With PBEsol, we obtain for a neutral C-on-N antisite in Ta4CN in P-3m1 (24-atom cell, from the pure elements) a formation energy E_f of 0.81 eV.
With PBE, we obtain for the point defect V(N)⁰ (next to 3 Ge and 1 Si) in ordered Ge₁.₅Si₁.₅N₄ in R3̄m, no. 166 (28-atom cell, μ_i = μ_i(pure element)) a formation energy E_f of 3.34 eV.
With PET-OMAD-S (machine-learned potential), we obtain for the point defect V(Ti)⁰ in TaNbTiN₃ in P3, no. 143 (36-atom cell, μ_i = μ_i(pure element)) a formation energy E_f of 5.92 eV.
Calculations on the point defect V(N)⁰ (next to 2 Hf, 2 Ti and 2 Zr) in ordered Hf₀.₂₅Zr₀.₅Ti₀.₂₅N in I4/mmm, no. 139 (32-atom cell, μ_i = μ_i(pure element)) with PET-OMAD-S (machine-learned potential) yield a formation energy E_f of 3.03 eV.